1. CH2C/Ti5Si3(0001) with mixed Si/Ti termination: rev-vdW-DF2 (remark: this method missed its lab check; the program warned about an electronic state; an adsorbed atom has sunk below the surface) E_f (vs. CH4(g), H2(g)) 1.05 eV
2. SiH3SiHSiH3 adsorbed on a silicon-terminated CoSi2(111) slab precovered with 5.4 cobalt atoms per nm², 1.12 nm² cell: RPBE//rev-vdW-DF2 (remark: the same calculation in rev-vdW-DF2 missed its lab check on clean surfaces; an adsorbed state may be short-lived) E_f (vs. SiH4(g), H2(g)) -2.22 eV